Simulation summary

According to r2SCAN+rVV10, a parallel bilayer of MoSe2 with its upper layer shifted 5/12 of the cell's long diagonal from AbA AbA stacking (under a vertical pressure of 0.5 GPa, sites lettered from the bottom, anions in capitals, AbA BcB is at 1/3) (remark: not checked against measurements) has a GSFE (enthalpy) w.r.t. AbA BcB stacking of 10.26 meV per unit cell, a vertical distance between the nearest atomic planes of adjacent layers of 3.248 Å and an electrostatic potential step Δφ across the slab (vacuum above minus below) of -35.8 mV.